Simulation summary

Formula & Case & Method & Δz of SiCl at 17.11 fs [Å] & Δz of SiCl at 34.51 fs [Å] & Δz of SiCl at 60.19 fs [Å] & Δz of SiCl at 85.96 fs [Å] & Δz of SiCl at 114.43 fs [Å] & Δz of SiCl at 142.21 fs [Å] \\
\hline
Si(111) surface with every top-layer atom capped by a single Cl & recoil ejection of SiCl from the surface, kick 50° from the outward normal at a random open azimuth to the group SiCl as a whole, which has 3 Si-Si bonds to the surface and whose Si lies 2.06 Å below the highest atom, 1.15 nm² cell at 0 K, one trajectory after a recoil of 8.811 eV & r2SCAN molecular dynamics & 0.55 & 1.01 & 1.53 & 2.01 & 2.55 & 3.03 \\